adsorbate-free Mo(110), surface Mo atom (bonded to 10 Mo, and to N and Ta of the adsorbate; 0.2 Å above the adsorbate-free surface's top heavy atom) beside reacted Ta(NMe2)5 (split into C8H24N4Ta (on Mo) and C2H6N (on Mo)), coverage 0.89 per nm²
functional: r2SCAN on r2SCAN+rVV10 geometries
remark: other products may be lower
ground-state QTAIM charge of Mo: 0.25 e
final-state partial charge on Mo from Bader analysis, including the charge of the core hole: -0.19 e